We ran DFT (PBEsol) on MgPtP in No. 187 and found that its elastic Debye temperature is 243.0 K.
We ran MS2 on α-ThSi2-type LaGe2 in No. 141 ([001] axis strained uniaxially by +1.5%) (remark: doubtful) and found that its density of states within about 0.2 eV of the Fermi level is 0.352 states/eV per atom.
We ran r²SCAN+D3(BJ) on TeS2 in No. 5 (remark: doubtful: it relaxed to a cell whose proportions differ from the given one's by over 8%; without LO-TO splitting) and found that its highest zone-center phonon is 417 cm⁻¹.
When GeSiC2 in No. 160 (pressure: 15 GPa) is calculated with r2SCAN meta-GGA, the change in volume is -6.745 %.
When Tl2Ga2S3Te in No. 156 (pressure: 0.5 GPa) is calculated with MACE-MPA-0+D3(BJ) (machine-learned potential) (remark: without LO-TO splitting), the highest zone-center phonon is 276 cm⁻¹.
When B2Al4N5P in No. 156 is calculated with PET-OMat-S (machine-learned potential), the volume is 10.6 Å³ per atom.
When MgTaCu2 in No. 123 is calculated with DFT (PBEsol), the elastic constant C13 is 105.5 GPa, the elastic constant C33 is 138.6 GPa, the elastic constant C44 is 93.73 GPa, the Poisson's ratio (Hill average) is 0.318, the longitudinal speed of sound in a polycrystal is 4.448 km/s and the transverse speed of sound in a polycrystal is 2.296 km/s.
When Mg3ZnGe4As8 in No. 1 is calculated with HISS, the volume is 23.9 Å³ per atom.